Computed values

Within r2SCAN+SOC, a neutral Pt-on-Sc antisite in ScPt2Zn [I4/mmm] (32-atom cell) is found to have a density of states within about 0.4 eV of the Fermi level of 0.290 states/eV per atom.
A neutral O interstitial in K3NiO2 [P42/mnm] (24-atom cell) was studied in DFT (PBEsol), where its density of states within about 0.4 eV of the Fermi level equals 0.467 states/eV per atom, its spin polarisation near the Fermi level equals -84.65 %, its net spin moment of the cell equals 6 μB and its largest spin moment on one atom equals 1.309 μB.
Neutral lithium in an interstitial position in BaScP2O8 [P-3m1] (36-atom supercell) was studied in r2SCAN meta-GGA, where its density of states within about 0.4 eV of the Fermi level equals 0.629 states/eV per atom.
LiMg3Rh4Zn4 [Cm] was studied in r2SCAN+SOC, where its density of states within about 0.4 eV of the Fermi level equals 0.316 states/eV per atom.
A substitutional rhodium impurity at the silicon site in B2 RuSi (1-in-16 replacement) was studied in optB88-vdW, where its density of states within about 0.4 eV of the Fermi level equals 0.265 states/eV per atom.
Within r2SCAN+rVV10, a substitutional magnesium impurity at the calcium site in CaYS2 [R-3m] (1-in-7 replacement) is found to have a density of states within about 0.4 eV of the Fermi level of 0.333 states/eV per atom.
Mn2Ni3Si [P63/mmc] was studied in SOGGA, where its density of states within about 0.4 eV of the Fermi level equals 0.705 states/eV per atom, its spin polarisation near the Fermi level equals -23.93 % and its largest spin moment on one atom equals 3.419 μB.
Ti6Rh7Al16 [Fm-3m] was studied in HISS, where its density of states within about 0.4 eV of the Fermi level equals 0.398 states/eV per atom.
As substituting for Bi in Pt9In2Bi [P4/mmm] (1 in 4) was studied in HSE06 hybrid DFT, where its density of states within about 0.4 eV of the Fermi level equals 0.381 states/eV per atom.
Y10FeNiTe8 [P4/m] was studied in DFT-LDA, where its density of states within about 0.4 eV of the Fermi level equals 0.685 states/eV per atom.
Ag substituting for Si in Zr2Si [I4/mcm] (1 in 8) was studied in DFT-LDA, where its density of states within about 0.4 eV of the Fermi level equals 0.758 states/eV per atom.
A substitutional zirconium impurity at the palladium site in kotulskite (PdTe) [P63/mmc] (1-in-16 replacement) was studied in r2SCAN meta-GGA, where its density of states within about 0.4 eV of the Fermi level equals 0.543 states/eV per atom.
A substitutional lead impurity at the silver site in Sc2IrAg [P4/mmm] (1-in-8 replacement) was studied in HSE06 hybrid DFT, where its density of states within about 0.4 eV of the Fermi level equals 0.433 states/eV per atom.
A neutral arsenic-on-antimony antisite defect (site 1 of 3) in ordered GaAs0.4Sb0.6 [Cm] (30-atom supercell) was studied in DFT-LDA, where its density of states within about 0.4 eV of the Fermi level equals 0.046 states/eV per atom.
A substitutional iron impurity at the manganese site in YCuMnTe3 [Cmcm] (1-in-6 replacement) was studied in rVV10, where its density of states within about 0.4 eV of the Fermi level equals 0.369 states/eV per atom, its spin polarisation near the Fermi level equals -8.57 %, its net spin moment of the cell equals 26.85 μB and its largest spin moment on one atom equals 4.092 μB.
Within r2SCAN meta-GGA, a neutral Mg vacancy in MgSc2Au4Al [R-3m] (32-atom cell) is found to have a density of states within about 0.4 eV of the Fermi level of 0.432 states/eV per atom.